Calculated properties

Crystal	Symmetry	Method	Lowest Γ-point phonon frequency excluding acoustic modes (imaginary reported as negative) [cm^-1]
Lu$_{2}$Ru$_{2}$GeSi	Pmn2$_{1}$	PET-OMAD-S (machine-learned potential)	84.88